Simulation summary

v2-sregTM gives NbMo₃Se₆Te₂ [P3m1] ((0001) in-plane biaxial strain of +1.6%, no out-of-plane cell relaxation) a theoretical energy band gap of 0.00 eV.
DFT-HSE06 predicts that spinel titanium disulfide has a theoretical energy band gap of 0.25 eV. In experiments on TiS2 (C6, P-3m1), the optical gap is 0.7 eV (298 K, Ti1+xS2, x near 0).
DFT-HSE06 predicts that MgHg₃S₄ [R3m] has a theoretical energy band gap of 0.94 eV.
DD-RSH-CAM predicts that RbLiZnTe2 [I-4m2] has a theoretical energy band gap of 2.95 eV.
BEEF-vdW gives NbRe2S2Se4 [P3m1] a theoretical energy band gap of 0.00 eV.
DFT-PBEsol gives Sb2GaP2As [I4mm] a theoretical energy band gap of 0.00 eV.
DFT-HSE06 predicts that SnZnSeTe [P2₁/m] has a theoretical energy band gap of 0.89 eV.
PBEsol+DMFT gives ZrNiGe [Pnma] (uniaxial [010] strain of +2%) a theoretical energy band gap of 0.00 eV.
DFT-r2SCAN gives Ti₃Al (trititanium aluminide) [P6₃/mmc] (-1% (112̄0) biaxial strain) a theoretical energy band gap of 0.00 eV. Experiment gives unstrained Ti3Al (P63/mmc) a band gap of 0 eV (metallic, no gap).
MS2 predicts that a sheet of Na2BrI (on the lattice of Ag2BrI) has a theoretical energy band gap of 4.00 eV.
N12-SX gives VSn₂Se₆ [C2/m] (uniaxial [010] strain of +3%) a theoretical energy band gap of 0.00 eV.
TPSS gives La₆BiSbO₆ [Cm] a theoretical energy band gap of 0.53 eV.